- SiP, phosphorus-site arsenic (AsP) (site 2 of 3) in a sheet, 1 of 18 replaced: DFT (PBE) substitution energy 0.2 eV
- TaNbC2 (P-6m2), O substituting for C (next to 6 Ta), 1 in 16: DFT (PBE) substitution energy -2.4 eV
- In5Al3Te8 (C2): PET-OMat-S (machine-learned potential) volume 32 Å³ per atom
- ZnSiO3 (R32), neutral silicon on the zinc site (SiZn), 40-atom supercell: DFT (PBEsol) mean outward shift of the defect site's first shell of neighbours -0.211 Å, largest shift of a host atom 0.420 Å
- Sn5SiGe6 (P31m): PW91 (remark: doubtful: it includes the strain energy of another functional's geometry) formation energy 0.1 eV per atom
- Zr2CS MAX phase, neutral sulfur vacancy (VS), 32-atom supercell, elemental reference states: PET-OMAD-S (machine-learned potential) formation energy 4.1 eV
- Pb4Te3Se (Pm-3m): GFN1-xTB (tight binding) volume 29 Å³ per atom
- zinc-blende CdTe (F-43m): DFT (PBE) longitudinal speed of sound in a polycrystal 3.125 km/s, transverse speed of sound in a polycrystal 1.576 km/s, elastic Debye temperature 159.5 K [experiment: longitudinal speed of sound 3.35 km/s (zincblende), transverse speed of sound 1.7 km/s (zincblende, 300 K), Debye temperature 158 K]
- intermetallic Co2PtNiAl4 (P4/mmm), (110) surface, 8.0 Å thick film: PET-OMat-S (machine-learned potential) surface energy 1.7 J/m²
- intermetallic RuNiAl6 (P-6m2), (11-20) surface, 4.2 Å thick film: DFT (LDA) density of states within about 0.2 eV of the Fermi level 0.373 states/eV per atom
- TiSi2O6 (C2), oxygen-site phosphorus (PO) (site 3 of 3), 1 of 24 replaced: BLYP (remark: doubtful: it includes the strain energy of another functional's geometry) substitution energy 5.9 eV
- Ti2InN MAX phase, neutral indium on the titanium site (InTi), 32-atom supercell: DFT (r2SCAN) density of states within about 0.4 eV of the Fermi level 0.486 states/eV per atom
- titanium tantalum silicide TiTaSi4 (Amm2), (010) surface, 5.3 Å thick film: r2SCAN+SOC work function 4.7 eV
- Pd2Ni3 (C2/m), (001) surface, 5.5 Å film: SevenNet-l3i5 (machine-learned potential) surface energy 2.0 J/m²
- intermetallic Ru2CoNi (Pmmm), (110) surface, 6.3 Å thick film: DFT (PBEsol) theoretical band gap 0.0 eV
- lead tin selenide PbSnSe2 (R-3m), lead-site gallium (GaPb), 1 of 7 replaced: DFT (PBE) lattice constant a 4.322 Å, lattice constant c 21.09 Å, mean distance from the doped site to its 6 nearest neighbours 3.010 Å, change in volume per atom -1.857 %
- indium gallium phosphide In2GaP3 (P3m1), neutral indium on the gallium site (InGa) (site 2 of 2), 36-atom supercell: PBEsol0 theoretical widest gap near the Fermi level 2.088 eV, theoretical gap between filled and empty levels 2.088 eV
- In2Ga4Se3Te2S, sheet: PET-OMat-S (machine-learned potential) mean in-plane Young's modulus of the sheet 53.96 N/m
- Na2HCl (R-3m), chlorine-site sulfur (SCl), biaxially strained by -0.8% in the (0001) plane ({111} in cubic notation), substituted fraction 1/7: PET-OMat-S+D3(BJ) (machine-learned potential) substitution energy 2.8 eV
- tantalum niobium carbide Ta2NbC3 (Immm), (001) surface, 18.9 Å thick film: DFT (PBEsol) density of states within about 0.2 eV of the Fermi level 0.378 states/eV per atom
- hafnium zirconium titanium oxide HfZrTi2O8 (P2): PBE0 (remark: doubtful: it includes the strain energy of another functional's geometry) energy of mixing from HfTiO4 and ZrTiO4 in the P2/c structure 0.184 meV/atom
- Bi2S2Se (P2/m): optB88-vdW volume 28 Å³ per atom
- intermetallic Ru2RhCo2 (R3m): DFT (PBEsol) lattice constant a 2.607 Å, lattice constant c 31.28 Å, density 11.44 g/cm³, mean distance to the nearest neighbour 2.540 Å, shortest distance between two atoms 2.525 Å
- cadmium zinc oxide CdZnO2 (R3m), zinc-site magnesium (MgZn), 14.3% Mg doping: DFT (PBE) lattice constant a 3.425 Å, lattice constant c 17.23 Å, mean distance from the doped site to its 4 nearest neighbours 2.029 Å, change in volume per atom -0.135 %
- Ga2AlAsSb2 (P3m1): DFT (PBEsol) elastic constant C44 28.56 GPa, Poisson's ratio (Hill average) 0.271, Vickers hardness (empirical estimate) 4.680 GPa, longitudinal speed of sound in a polycrystal 4.441 km/s, transverse speed of sound in a polycrystal 2.491 km/s, elastic Debye temperature 275.6 K
- magnesium nickel oxide MgNiO2 (R-3m), (11-20) surface, 4.5 Å thick film: rigid-ion Morse (force field) surface energy 2.1 J/m²
- SnGeSe2 (Pmc2_1), nanosheet, 1 monolayer: rev-vdW-DF2 mean distance to the nearest neighbour 2.625 Å, height between the outermost atoms 2.702 Å, lattice constant a 4.093 Å, lattice constant b 4.379 Å
- WC-type NbN (P-6m2), under -0.8% of biaxial strain in the (0001) plane: vdW-DF-C09 density of states within about 0.4 eV of the Fermi level 0.124 states/eV per atom
- AlB4P5 (Cm), neutral boron vacancy (VB) (site 2 of 4), 30-atom supercell, elemental reference states: PW91 (remark: doubtful: it includes the strain energy of another functional's geometry) formation energy 2.9 eV
- WMo3Se2Te6 (P-6m2), selenium-site iodine (ISe), 1 of 6 replaced: PET-OMat-S (machine-learned potential) (remark: doubtful: it includes the strain energy of another functional's geometry) substitution energy 1.0 eV
- hafnium zirconium oxide HfZrO4 (Cmmm), (100) surface, 10.3 Å thick film: DFT (PBE) electron affinity 4.4 eV
- In2BAs3 (P3m1), under +3% of biaxial strain in the (0001) plane (on the ordered crystal's own axes): DFT (PBE) lattice constant a 4.190 Å, lattice constant c 10.02 Å